{"compound": "NbWSSe3", "space_group": "P3m1", "system": "-1% biaxial strain in the (0001) plane", "method": "GFN1-xTB (tight binding)", "remark": "doubtful: it relaxed to a cell whose proportions differ from the given one's by over 8%", "electronic DOS in a window of about ±0.2 eV centered on the Fermi energy [states/eV per atom]": 0.799, "E(ε) − E(0) [meV per atom]": 1.735, "average in-plane stress (tensile positive) [GPa]": -1.685}
{"compound": "orthorhombic PtAuAg2Zn4", "space_group": "No. 47", "method": "r2SCAN", "electronic DOS in a window of about ±0.2 eV centered on the Fermi energy [states/eV per atom]": 0.272}
{"compound": "rhombohedral BaTiO2", "space_group": "No. 160", "system": "at the lattice parameters of BaHfO2", "method": "PBE", "electronic DOS in a window of about ±0.2 eV centered on the Fermi energy [states/eV per atom]": 0.882, "mean Fermi velocity ⟨v_F⟩ [10⁵ m/s]": 1.971}
{"compound": "tetragonal Fe4RhCo3", "space_group": "No. 123", "system": "ε_biax = -3.6% in the (001) plane", "method": "LDA", "electronic DOS in a window of about ±0.2 eV centered on the Fermi energy [states/eV per atom]": 1.148, "spin polarisation near the Fermi level [%]": -54.44, "maximum local spin moment [μ_B]": 2.632}
{"compound": "fcc iridium", "space_group": "No. 225", "method": "TPSS", "electronic DOS in a window of about ±0.2 eV centered on the Fermi energy [states/eV per atom]": 0.923, "mean Fermi velocity ⟨v_F⟩ [10⁵ m/s]": 7.861}
{"compound": "trigonal TiSSe", "space_group": "No. 164", "system": "ε_[1-100] = +1%, uniaxial", "method": "PBE+D3(BJ)", "electronic DOS in a window of about ±0.2 eV centered on the Fermi energy [states/eV per atom]": 0.276, "E(ε) − E(0) [meV per atom]": 0.598, "stress along the uniaxial loading direction (positive for tension) [GPa]": 1.221}
{"compound": "tetragonal Na5PF2", "space_group": "No. 123", "system": "P = 3 GPa", "method": "PBE+D3(BJ)", "remark": "doubtful", "electronic DOS in a window of about ±0.2 eV centered on the Fermi energy [states/eV per atom]": 0.088}
{"compound": "rhombohedral ZrTaC2", "space_group": "No. 166", "system": "shear strain of +2.4% between the [0001] and [1-100] directions", "method": "PBE", "electronic DOS in a window of about ±0.2 eV centered on the Fermi energy [states/eV per atom]": 0.292, "mean Fermi velocity ⟨v_F⟩ [10⁵ m/s]": 7.118, "E(ε) − E(0) [meV per atom]": 4.972, "shearing stress [GPa]": 5.449}
{"compound": "tetragonal Zr2GaBiTe2", "space_group": "No. 115", "method": "MS2", "remark": "doubtful", "electronic DOS in a window of about ±0.2 eV centered on the Fermi energy [states/eV per atom]": 0.193}
{"compound": "hcp ruthenium", "space_group": "No. 194", "system": "(10-10) biaxial strain, ε_∥ = +3%, ε_⊥ = 0", "method": "PBE", "electronic DOS in a window of about ±0.2 eV centered on the Fermi energy [states/eV per atom]": 0.907, "mean Fermi velocity ⟨v_F⟩ [10⁵ m/s]": 6.121, "E(ε) − E(0) [meV per atom]": 52.99, "average in-plane stress (tensile positive) [GPa]": 19.43}
{"compound": "tetragonal PtPbSeTe", "space_group": "No. 123", "method": "r2SCAN+SOC", "electronic DOS in a window of about ±0.2 eV centered on the Fermi energy [states/eV per atom]": 0.445}
{"compound": "trigonal hafnium ditelluride", "space_group": "No. 164", "system": "P = 4 GPa", "method": "LDA (VWN)", "electronic DOS in a window of about ±0.2 eV centered on the Fermi energy [states/eV per atom]": 0.328, "mean Fermi velocity ⟨v_F⟩ [10⁵ m/s]": 6.184}